Computed values

HSE06 on r²SCAN geometries gives an O atom (bonded to 1 In, 1 Ga and 1 Zn at 1.81 to 2.12 Å) in low-density amorphous InGaZnO4 (5.53 g/cm³) (quenched structure 6, no defects) (remark: such values missed their lab check; a learned potential made the glass) a quadrupole coupling C_Q of ¹⁷O of 4.34 MHz. B3LYP-D4/C-PCM predicts that the second intermediate in the aqueous cleavage of the Si-O bond of Si(OH)3-OSn(OH)3 (a cluster model of a silicate of Sn) by acid hydrolysis with H3O⁺ (3 further explicit waters, etchant at 1 mol/L, associative path; at this point: adduct) has a Si-O distance (bond to the leaving group) of 1.907 Å. r²SCAN+rVV10 predicts that a single platinum atom on the (0001) face of cobalt (remark: this method missed its lab check on metal adatoms) has an adsorption energy from the free atom (negative if bound) of -5.374 eV. HSE06 on r²SCAN geometries predicts that Si3Ge (P-4m2) containing 1.5×10²¹ In atoms/cm³ in place of 12.5% of the Ge atoms (ordered alloy, periodically repeated neutral dopants, lattice constants fixed at the undoped r2SCAN values, no SOC) (remark: this method missed its lab check) has an optical effective mass along c (undoped host with as many holes in rigid bands) of 0.374 m_e and an optical effective mass perpendicular to c (undoped host with as many holes in rigid bands) of 0.375 m_e.